- interstitial C at the asymmetric 61.9° grain boundary (1 -5 5)/(-7 -1 1) (Σ17) in fluorite CoSi2, site ranked 35 of 107 from the most stable by a learned potential, 0.99 solute atoms per nm²: GGA-PBEsol (remark: not checked against measurements; it moved off that site as it relaxed; may depend on the cell's size) solute segregation energy with respect to its preferred site in bulk CoSi2 (negative = favourable) -0.38 eV